DFT results

r2SCAN run on Ru (ruthenium metal) [P6₃/mmc], calcium on the ruthenium sublattice at the γus configuration for (101̄0) slip by 1/3[1̄21̄0] (remark: not checked against measurements) finished: segregation energy at the site closest to the fault plane (negative = bound) = -1.279 eV
r²SCAN with HSE06 band edges run on diamond cubic Si [Fd-3m], Pd on Si's site, with the pure elements as reservoirs (remark: not checked against measurements) finished: defect formation enthalpy with the Fermi energy at midgap = 1.21 eV, equilibrium charge state for a mid-gap Fermi level = 0.00 e
optB88-vdW//r²SCAN+rVV10 run on amorphous SiO2 with 4.1 OH per nm², bis(cyclopentadienyl)dihydridomolybdenum adsorbed on a full inhibitor layer of (dimethylamino)trimethylsilane (bound by SiMe3(NMe2) + H* → SiC3H9* + C2H7N; 2.8 per nm²), less one molecule per cell,, 1.45 nm² cell (remark: not checked against measurements; one patch of a glass that a learned potential made; the slab has a lower form) finished: ΔE_ads for the molecularly adsorbed state (negative = stable) = -0.93 eV
HSE06 run on InGaZnO₄ (IGZO) [P2/m], Ag atom occupying a Ga lattice site, with its cations ordered, net spin 0 μB at charge 0 and 1 μB at charge -1 (remark: such energies were too low in their lab check) finished: classical (Franck-Condon) emission energy for radiative electron capture at charge 0 = 0.50 eV, vertical photoionisation energy for electron release from charge state -1 = 2.37 eV, photon energy of vertical emission on hole capture at charge -1, if radiative = 0.65 eV, vertical valence-band-to-defect transition energy, initial charge 0 = 2.52 eV
RPBE//rev-vdW-DF2 run on conversion of surface-bound cyclo[C(CHC)CCCHCHCH] to cyclo[C(CC)CCCHCHCH] by O adatoms, with OH* as co-product, on Mo(321) (remark: not checked against measurements) finished: energy change of the surface reaction, each species adsorbed on its own = 0.48 eV
r²SCAN+rVV10 run on bare W(110), MoCl5 adsorbed on a full inhibitor layer of (dimethylamino)dimethyl(octyl)silane (bound by SiMe2(nOct)(NMe2) → SiC11H26N* + CH3*; 1.3 per nm²), 1.48 nm² cell (remark: not checked against measurements; the inhibitors move aside, over an unknown barrier) finished: ΔE_ads for the molecularly adsorbed state (negative = stable) = -5.96 eV
r²SCAN on HSE06 geometries run on monoclinic HfO2 [P21/c], interstitial H next to interstitial H, charge -1, spin 1/2, about Ci symmetry, nucleus: O with 3 Hf at 2.04 to 2.10 Å and 2 H at 2.10 to 2.30 Å, 2.1 Å from the atom with the most spin, mean of 2 alike (remark: this charge is never the stable one; in a test radical the isotropic part was over 25% off the all-electron value) finished: ¹⁷O isotropic hyperfine coupling constant = -5.29 MHz, anisotropic part b of the ¹⁷O hyperfine interaction (A∥ = a_iso + 2b) = -1.46 MHz
DD-RSH-CAM run on ordered Hf₀.₅Zr₀.₅O₂ [Cmmm], Mg interstitial defect (remark: this charge state isn't settled) finished: nearest-neighbour distance dNN of Mg (neighbour: O), charge +2 = 1.89 angstrom, nearest-neighbour distance dNN of Mg (neighbour: O), charge +1 = 1.89 angstrom, nearest-neighbour distance dNN of Mg (neighbour: O), charge -1 = 1.88 angstrom